crystal  symmetry  case  method  remark  result
Ni13Pt2  P-1, no. 2  N at an interstitial site (N_i)  r2SCAN meta-GGA  -  N binding energy (one added atom) -0.75 eV; ΔV_rel(N_i) 7.4 Å^3; net cell magnetic moment change ΔM for one added N atom -2.3 μB
Hf3AlC2 MAX phase  P63/mmc, no. 194  N at an interstitial site (N_i)  r2SCAN meta-GGA  -  N binding energy (one added atom) 1.81 eV; ΔV_rel(N_i) 0.8 Å^3; net cell magnetic moment change ΔM for one added N atom 0.00 μB
TiMoAl6  P4/mmm, no. 123  N at an interstitial site (N_i)  r2SCAN meta-GGA  -  N binding energy (one added atom) 0.18 eV; ΔV_rel(N_i) 5.1 Å^3; net cell magnetic moment change ΔM for one added N atom 0.00 μB
SrGa4O7  C2/c, no. 15  N at an interstitial site (N_i)  r2SCAN meta-GGA  with one O atom pushed out of its site  N binding energy (one added atom) -3.43 eV; ΔV_rel(N_i) 6.4 Å^3
SrZnO2  Pnma, no. 62  N at an interstitial site (N_i)  r2SCAN meta-GGA  -  N binding energy (one added atom) -3.36 eV; ΔV_rel(N_i) 10.8 Å^3; net cell magnetic moment change ΔM for one added N atom 1 μB
Hf2V2C3  C2/m  interstitial N  r2SCAN meta-GGA  -  N binding energy (one added atom) 1.39 eV; ΔV_rel(N_i) 0.6 Å^3; net cell magnetic moment change ΔM for one added N atom 0.00 μB
δ′-NbN  P63/mmc, no. 194  N self-interstitial (N_i)  r2SCAN meta-GGA  -  N binding energy (one added atom) -4.09 eV; ΔV_rel(N_i) 10.1 Å^3; net cell magnetic moment change ΔM for one added N atom 0.00 μB
Sc2Mg2Cu  I4/mmm, no. 139  N at an interstitial site (N_i)  r2SCAN meta-GGA  -  N binding energy (one added atom) 3.04 eV; ΔV_rel(N_i) 3.0 Å^3; net cell magnetic moment change ΔM for one added N atom 0.00 μB
Sc3Ru2Zn  P4/mmm, no. 123  N at an interstitial site (N_i)  r2SCAN meta-GGA  -  N binding energy (one added atom) 1.40 eV; ΔV_rel(N_i) 8.7 Å^3; net cell magnetic moment change ΔM for one added N atom 0.00 μB
Nb10C7  C2/m, no. 12  N at an interstitial site (N_i)  r2SCAN meta-GGA  -  N binding energy (one added atom) 2.46 eV; ΔV_rel(N_i) 0.2 Å^3; net cell magnetic moment change ΔM for one added N atom 0.00 μB
orthorhombic Mo2C  -  N at an interstitial site (N_i)  r2SCAN meta-GGA  -  N binding energy (one added atom) -0.57 eV; ΔV_rel(N_i) 4.2 Å^3; net cell magnetic moment change ΔM for one added N atom 0.00 μB
Ti3SiN2  P63/mmc, no. 194  N self-interstitial (N_i)  r2SCAN meta-GGA  -  N binding energy (one added atom) 1.17 eV; ΔV_rel(N_i) 4.9 Å^3; net cell magnetic moment change ΔM for one added N atom 0.00 μB
β-CdP2  -  N at an interstitial site (N_i)  r2SCAN meta-GGA  with the framework broken  N binding energy (one added atom) -1.54 eV
In7AlP8  F-43m  interstitial N  r2SCAN+rVV10  -  N binding energy (one added atom) -1.54 eV; ΔV_rel(N_i) 15.2 Å^3; net cell magnetic moment change ΔM for one added N atom 1 μB
SrHgCd2  Cmcm, no. 63  N at an interstitial site (N_i)  r2SCAN meta-GGA  -  N binding energy (one added atom) -0.70 eV; ΔV_rel(N_i) 11.3 Å^3; net cell magnetic moment change ΔM for one added N atom 0.00 μB
C49-TiSi2  -  N at an interstitial site (N_i)  r2SCAN meta-GGA  -  N binding energy (one added atom) -1.08 eV; ΔV_rel(N_i) 9.5 Å^3; net cell magnetic moment change ΔM for one added N atom 0.00 μB